Calculated properties

## Ba1 F6 V1 (R-3m)
SevenNet-l3i5 (machine-learned potential) results
elastic stiffness c44: 10.57 GPa
ν (Hill average): 0.349
aggregate compressional wave velocity V_P: 4.132 km s⁻¹
S-wave velocity of the polycrystalline material: 1.989 km s⁻¹
θ_D from the mean sound velocity: 270.4 K